When ZrN (Fm-3m) (in biaxial tension in (111), equal strains in the plane, free along its normal) is calculated with DFT (r2SCAN) (remark: past the first instability in r2SCAN), the ε_⊥ at biaxial strain ε_∥ = 20% is -34.6 %.
We ran DFT (r2SCAN) on an ordered alloy with Al on 1 of 8 Ga sites in GaAs (F-43m) (neutral Ga7AlAs8 cell of symmetry F-43m, in shear on (111) along [11-2], other stresses relaxed) and found that its strain along the plane normal under 42% shear is -1.7 % and its strain along the plane normal under 45.5% shear is -2.0 %.
We ran DFT (r2SCAN) on Mo3Si (Pm-3n) (Cr3Si-type structure, in shear on (011) along [100], other stresses relaxed) and found that its strain along the plane normal under 21% shear is 1.5 % and its strain along the plane normal under 24.5% shear is 2.0 %.
We ran DFT (r2SCAN) on ceric oxide (#225) (CaF2-type, under pure shear stress on (001) along [100]) (remark: past the first instability in r2SCAN) and found that its strain along the plane normal under 28% shear is 3.2 %, its strain along the plane normal under 31.5% shear is 4.2 %, its strain along the plane normal under 35% shear is 5.2 %, its strain along the plane normal under 38.5% shear is 6.4 %, its strain along the plane normal under 42% shear is 7.7 % and its strain along the plane normal under 45.5% shear is 9.0 %.